1. Zr8FeNiCo2 intermetallic (P422): WC (remark: doubtful: it includes the strain energy of another functional's geometry) energy relative to the composition-weighted average of Zr4FeCo and Zr4NiCo in their I422 forms 7.364 meV/atom